Calculated properties

Within GFN1-xTB (tight binding), TaIr8 (space group I4/mmm, tetragonal) is found to have an average volume per atom of 14.8 A^3/atom.